Simulation summary

[optB86b-vdW on r2SCAN geometries] NiAl [Pm-3m], dissolved Fe, rich limits set by the pure elements or spontaneous vacancies, ignoring other compounds (remark: the same calculation in r2SCAN missed its lab check; this route is in doubt): activation energy for Ni-vacancy-mediated diffusion at equilibrium under Ni-rich conditions, referenced to the most stable site = 4.34 eV, activation energy for Ni-vacancy-mediated diffusion at equilibrium under Al-rich conditions, referenced to the most stable site = 2.80 eV